First-principles data

1. Sr8Be2GeSi5O16(BO3)4 in P2: r²SCAN formation enthalpy -3.04 eV atom⁻¹
2. Fe2NiSi6 in #71: r²SCAN formation enthalpy -0.22 eV atom⁻¹
3. Cu2GeO3 in #38: HSE06 formation enthalpy -0.95 eV atom⁻¹
4. Cu3WO6 in Pa-3: r²SCAN+U formation enthalpy -1.35 eV atom⁻¹